Calculations on Ag2SiS3(001) with a TiAlN2(001) [rock salt (100)] overlayer with r²SCAN+rVV10 with HSE06 band edges (remark: this method failed a lab check: a barrier's change between two metals on one substrate) yield a φ_Bn of 0.36 eV and a φ_Bp of 2.15 eV.
With r²SCAN with HSE06 band edges, we obtain for a PdSb/GaAs(001) Schottky junction (remark: this method failed its lab check) a φ_Bn of 0.78 eV and a φ_Bp of 0.45 eV.
With r²SCAN with HSE06 band edges, we obtain for a RhSi/Si(110) Schottky junction, with segregated Ir (remark: this method failed its lab check) a φ_Bn of 0.64 eV and a φ_Bp of 0.48 eV.
With r²SCAN with HSE06 band edges, we obtain for ZrAg on AlN(000-1) (remark: this method failed its lab check) a φ_Bn of 2.40 eV and a φ_Bp of 3.21 eV.
Calculations on trigonal SiO2(10-10) with a Nb3B2(100) overlayer with r²SCAN+rVV10 with HSE06 band edges (remark: this method failed a lab check: a barrier's change between two metals on one substrate) yield a φ_Bn of 3.25 eV and a φ_Bp of 4.62 eV.
With r²SCAN+rVV10 with HSE06 band edges, we obtain for cubic SrZrO3(110) with a Mo3B2(201) overlayer (remark: this method failed a lab check: a barrier's change between two metals on one substrate) a φ_Bn of 0.91 eV and a φ_Bp of 3.93 eV.
With r²SCAN, we obtain for interfacial In occupying the Si site in the C54-TiSi2(311)/Si(111) contact (1.3×10¹⁴ per cm²) (remark: an idealized interface; this method failed its lab check) an electron Schottky barrier height of 0.35 eV and a SBH for holes of 0.43 eV.
Calculations on Ru on BP(110) with r²SCAN with HSE06 band edges (remark: this method failed a lab check: a barrier's change between two contacts on one III–V crystal; this method failed a lab check: a barrier's change between two nitrides or other such compounds on Si or Ge) yield a φ_Bn of 1.22 eV and a φ_Bp of 0.72 eV.
Calculations on a PdSi/AlN(10-10) Schottky junction with r²SCAN with HSE06 band edges (remark: this method failed its lab check) yield a φ_Bn of 2.55 eV and a φ_Bp of 3.05 eV.
Calculations on Cu(001) bonded to TiO2-terminated BaTiO3(001) (cubic perovskite type) with r²SCAN+rVV10 with HSE06 band edges yield a φ_Bn of 0.00 eV.
With r²SCAN with HSE06 band edges, we obtain for TiAl on CdSe(000-1) (remark: this method failed a lab check: a barrier's change between two contacts on one III–V crystal; this method failed a lab check: a barrier's change between two nitrides or other such compounds on Si or Ge) a φ_Bn of 0.21 eV and a φ_Bp of 1.20 eV.
Calculations on a PtAl2/AlGaN2(000-1) Schottky junction with r²SCAN with HSE06 band edges (remark: this method failed its lab check) yield a φ_Bn of 2.40 eV and a φ_Bp of 1.79 eV.